Calculations on Ti₄V₂Ga₂Ge₄C₃ (space group C2/c) with PBEsol yield a G-modulus of 96 GPa and an E-modulus of 238 GPa.
With r²SCAN, we obtain for the (100) face of Ti₄N₃ (space group I4/mmm) a surface energy γ of 1.64 J/m^2.
With r²SCAN, we obtain for tungsten diarsenide (space group C2/m) a B0 of 160 GPa.
Calculations on the (100) face of LiPt₂Be (space group Fm-3m) with PBEsol yield a surface energy γ of 1.94 J/m^2.